PBE+D3 run on Ga2TeSe in P3m1, sheet, 1 layer (remark: doubtful) finished: IP = 5.41 eV
PBEsol+D3 run on wurtzite MgSe in P63mc, (10-10) face, 14.6 Å slab finished: IP = 6.24 eV
PBE+D3 run on rock-salt CsF in Fm-3m, (110) surface, 4.3 Å film finished: IP = 4.80 eV
PBEsol run on Li9Bi2Sb in Immm, (001) surface, 21.0 Å film finished: IP = 3.95 eV
HSE06@PBE run on Ge2Sb4SeTe7 in Cm, sheet, 1 layer (remark: doubtful) finished: IP = 4.66 eV
PBE+D2 run on InSb-I, (110) face, 11.4 Å slab finished: IP = 4.50 eV; vs experiment: ionisation energy = 4.77 eV (single crystal, (110) face, photoelectric threshold)
PBE run on BeMgO2 in P3m1, (11-20) surface, 7.6 Å film finished: IP = 5.32 eV
HSE06@PBE run on R-Nb2O5, (100) face, 6.4 Å slab finished: IP = 7.01 eV; vs experiment: Nb2O5 (phase not stated): ionisation energy = 7.79 eV